Calculated properties

Compound  Space group  Functional  Reciprocal of the direction-averaged inverse hole effective mass [m0]  Polycrystalline shear modulus in the Voigt-Reuss-Hill approximation [GPa]  Aggregate Young's modulus Y (VRH) [GPa]  c<sub>11</sub> [GPa]  c<sub>12</sub> [GPa]
Ga4Se3S  P63mc  rVV10  0.183  17.83  45.15  89.45  24.54